Simulation summary

According to DFT (r2SCAN), LaScSe2 [R3m, rhombohedral] has a real part of the relative permittivity at 633 nm of -1.3 and an ε2 at 633 nm of 3.6.

According to DFT (r2SCAN), YFeNiSi2 [I-4m2] has a bulk modulus of 128 GPa.

According to r2SCAN+rVV10, Y8PTe4S3 [R-3m, rhombohedral] has a volume-normalised absorption cross-section of a small spherical particle in water over 400–700 nm of 24 μm²/μm³ and a volume-normalised absorption cross-section of a small spherical particle in water over 700–1350 nm of 10 μm²/μm³.

According to r2SCAN+SOC, SiOCl2 [P-1] has a valence-band spin-splitting energy of 0.00 meV, an α (VB spin splitting) of 0.00 eV Å, a CB spin splitting of 0.00 meV and a k-linear conduction-band spin-splitting coefficient of 0.00 eV Å.

At the r2SCAN+rVV10 level, Na2SrThSe4 [P2/m, monoclinic] shows an electron effective mass me* along the b direction of 0.57 m0, an effective electron mass m*e (∥ [101]) of 0.64 m0 and an effective electron mass m*e (∥ [10−1]) of 3.2 m0.

At the DFT (r2SCAN) level, Rh3GaAl2 [P4/mmm, tetragonal] shows a mean Rh Bader volume of 19.7 Å^3, a mean Ga Bader volume of 10.8 Å^3 and a mean Al Bader volume of 5.0 Å^3.

At the DFT (r2SCAN) level, Ca2AuAl [Amm2, orthorhombic] shows a R(450 nm) of 50 %, a R(550 nm) of 63 %, a R(633 nm) of 66 % and a R(650 nm) of 67 %.

At the DFT (r2SCAN) level, Ta3MnAl2C [Fd-3m, cubic] shows a tantalum site moment of -0.07 μ_B, a manganese site moment of 2.77 μ_B and a carbon site moment of -0.04 μ_B.